First-principles data

At the BLYP level, Nb11 Ti1 (space group Immm) shows a mean density of states in a window of roughly ±0.4 eV centred on EF of 1.463 states/eV per atom.

According to PBEsol, Ba2ZrSnO6 (space group P4/mmm) has a formation enthalpy of -2.9 eV atom⁻¹.

According to r2SCAN, a sheet of CdI2 has an electron affinity (EA) of 3.8 eV.

According to r2SCAN, Ge1 N8 Pb1 Si4 (space group Pm) (remark: doubtful) has a hole conductivity effective mass (directional harmonic mean) of 1.774 mₑ.